First-principles data

Q: What does r2SCAN ΔSCF give for an O atom (neighbours Ga at 1.86 Å (which has 4 O), Ga at 1.87 Å (4 O), In at 2.23 Å (5 O)) in amorphous InGaZnO₄ with a low mass density of 5.24 g cm⁻³ (non-defective cell, melt-quench realization 3) (remark: not checked against measurements; a learned potential made the glass)?
A: The O 1s XPS binding energy shift vs. the mean over O atoms in the defect-free film is 0.51 eV.

Q: What does PBEsol ΔSCF on r2SCAN+rVV10 geometries give for an O atom (in C3H7Cl2HfO; bonded to C and Hf) of the adsorbed product of the step O-HfCl3* + iPrOH → O-HfCl2(OiPr)* + HCl (earlier: HfCl4 binds at O-H and loses Cl as HCl) on SiO₂(101) (α-cristobalite, single SiOH: 4.9 nm⁻²) (at a coverage of 0.61/nm²) (remark: not checked against measurements; the product may have lower forms)?
A: The core-level O 1s binding-energy shift (relative to O bonded to H and C in gaseous iPrOH) is -1.45 eV.

Q: What does PBEsol ΔSCF on r2SCAN+rVV10 geometries give for an O atom (in ClMoO2; bonded to Mo) of the adsorbed product of the step O-H* + MoO2Cl2 → O-MoO2Cl* + HCl on β-phase Ga₂O₃ (010) facet with a hydroxyl layer of 5.8 terminally bound and 5.8 bridge-bonded OH per nm² (at a coverage of 0.73/nm²) (remark: not checked against measurements; the product may have lower forms)?
A: The O 1s XPS chemical shift referenced to the O atom bonded to Mo in the free MoO₂Cl₂ molecule is -2.34 eV.

Task: estimate the PBEsol ΔSCF on HSE06+D3(BJ) geometries result for an O atom (bonded to 3 Al at 1.75 to 1.86 Å; 0.8 Å into the amorphous Al2O3 from the interface) in a stack of a-Al₂O₃-coated SnO(001) (remark: atoms' shifts narrowly missed their lab check; one small model of the interface; includes this model's interface dipole).
Answer: core-level shift (CLS) of O 1s from its mean binding energy at interior sites of the SnO 1.36 eV, initial-state shift ΔEB of the O 1s level relative to its mean in the interior of the SnO -0.20 eV and core-hole screening contribution to the O 1s shift with respect to the average line in the interior of the SnO 1.56 eV